Calculated properties

| Compound | Space group | Theory | Remark | Magnetic moment [μB per atom] | measured |
|---|---|---|---|---|---|
| orthorhombic Be1 Mo1 Te1 | No. 63 | DFT (r2SCAN) | - | 0.00 | - |
| SrCo2Al9 | Cmc21 | DFT (r2SCAN) | - | 0.00 | - |
| triclinic F6 N1 Nb1 O1 | No. 2 | r²SCAN+rVV10 | - | 0.00 | - |
| ternary skutterudite Ge$_{3}$Ir$_{2}$Se$_{3}$ | - | DFT (r2SCAN) | - | 0.00 | - |
| Pb2Ti3SnW3O18 | P-1 | DFT (r2SCAN) | - | 0.00 | - |
| triclinic Ca1 F16 O2 P2 | No. 2 | r²SCAN+rVV10 | - | 0.00 | - |
| tetragonal Ge1 Sn6 | No. 138 | DFT (r2SCAN) | - | 0.00 | - |
| orthorhombic Cu6 S9 Si2 Ti1 | No. 44 | r²SCANh | - | 0.00 | - |
| cubic Al1 N6 Ta3 | No. 206 | DFT (r2SCAN) | - | 0.00 | - |
| cubic Ca2 F1 O6 Ta2 | No. 227 | r²SCAN+rVV10 | - | 0.09 | - |
| In2WN4 | P4122 | r²SCAN+rVV10 | - | 0.00 | - |
| hexagonal iron mononitride (FeN) | No. 186 | DFT (r2SCAN) | - | 0.00 | - |
| monoclinic Ge1 Ni3 O5 | No. 12 | r²SCAN+U | - | 0.00 | - |
| rhombohedral Al4 As2 Ca1 Co1 | No. 166 | DFT (r2SCAN) | - | 0.00 | - |
| tetragonal Au1 Be10 Cu4 Ga5 S20 | No. 82 | DFT (r2SCAN) | - | 0.00 | - |
| cubic Ho4 Sb3 | No. 220 | r²SCAN+rVV10 | 4f moments left out | 0.00 | - |
| cubic B4 Cr1 N1 O6 | No. 216 | r²SCANh | - | 0.00 | - |
| PbBi2Se4 | R-3m | r²SCAN+rVV10 | - | 0.00 | - |
| trigonal Hg1 Mo2 Se2 Te2 | No. 164 | r²SCAN+rVV10 | - | 0.00 | - |
| SrSn4 | Cmcm | DFT (r2SCAN) | - | 0.00 | - |
| hexagonal Ba1 O8 Ta4 | No. 187 | DFT (r2SCAN) | the magnetic order is undecided | 0.05 | - |
| L12 CoNi$_{3}$ | - | DFT (r2SCAN) | - | 1.04 | Co0.25Ni0.75 (alloy, Fm-3m): saturation moment per atom 0.89 μB |
| monoclinic O13 Pb4 Sb1 Sn2 V1 | No. 4 | r²SCANh | - | 0.00 | - |
| rutile magnesium fluoride | No. 136 | r²SCAN+rVV10 | - | 0.00 | - |
| AlTi7N8 | Fm-3m | DFT (r2SCAN) | - | 0.00 | - |
| monoclinic Nb$_{6}$C$_{5}$H | No. 12 | DFT (r2SCAN) | - | 0.00 | - |
| orthorhombic Gd1 Nd1 O3 | No. 33 | DFT (r2SCAN) | 4f moments left out | 0.00 | - |
| hexagonal Al3 C3 Lu2 N1 | No. 194 | DFT (r2SCAN) | - | 0.00 | - |
| tetragonal bismuth pyrotitanate (Bi$_{2}$Ti$_{2}$O$_{7}$) | No. 92 | DFT (r2SCAN) | - | 0.00 | - |
| hexagonal Hf1 Zn2 | No. 194 | DFT (PBEsol) | the magnetic order is undecided | 0.00 | - |
| tetragonal Ba1 K2 Ni1 O3 | No. 123 | r²SCAN+U | - | 0.00 | - |
| SiN2S2O8F6 | C2/m | rev-vdW-DF2 | - | 0.00 | - |